At the PET-OMat-S (machine-learned potential) level, Cd3HgTe4 (space group R3m) (+2.25% uniaxial strain along [1-100], other dimensions held) shows a ΔE vs. the undeformed cell of 3.136 meV per atom and an axial stress under uniaxial loading (tensile positive) of 1.218 GPa.